{"compound": "clean (001) face of HfO₂ in the monoclinic phase", "system": "surface Hf atom (bonded to 6 O; 0.9 Å below the adsorbate-free surface's top heavy atom) beside reacted HCOOH (split into CHO2 (on Hf) and H (on O)), adsorbate coverage of 0.95 per nm²", "method": "r2SCAN on r2SCAN+rVV10 geometries", "remark": "the surface is metastable, as it has a lower form; other products may be lower", "Bader charge on Hf in the ground state [e]": 2.65, "q_Bader(Hf) with the core hole (hole charge included) [e]": 2.79}